compound, symmetry, method, net magnetic moment [μB/atom]
CaTaO2N, Pnma, r²SCAN, 0.00
SrHfO3, "Pnma, No. 62", r²SCAN+rVV10, 0.00
HgGa4Sb4Te, "Pmn2_1, No. 31", HSE06+D3, 0.00
ScTi3N4, R-3m, r²SCAN, 0.00